Computed values

ErCuAs2 (space group P4/nmm, no. 129), (102) facet by RPBE → adsorption energy of H by RPBE -0.13 eV, adsorption energy of CH3 by RPBE 0.64 eV, adsorption energy of H less that of CH3 by RPBE -0.77 eV
BaIn2O4 (space group P21/m, no. 11) by DD-r2SCANH with spin-orbit coupling → excess of the least direct gap over the band gap by DD-r2SCANH 0.03 eV
ZnIr2Se4 (space group Fd-3m) by mBJ → calculated band gap in mBJ 1.26 eV
lutetium oxysulphide (space group P63/mmc, no. 194) by r2SCAN meta-GGA → density 8.93 g/cm³, energy above competing phases -92 meV/atom, cohesive energy 6.91 eV/atom; vs experiment: Lu2O2S (P-3m1): density 8.9 g/cm³
MgI (space group P-3m1), (0001) surface by r2SCAN+rVV10 → surface energy 0.09 J/m2
La2ZnO3S (space group R3m, no. 160) by r2SCAN meta-GGA → volume 17.9 Å³/atom
BaLaRh2Si2 (space group P4mm), (001) surface by r2SCAN+rVV10 → surface energy 0.41 J/m2
HfAu3 (space group P63/mmc, no. 194) by r2SCAN meta-GGA → volume 18.2 Å³/atom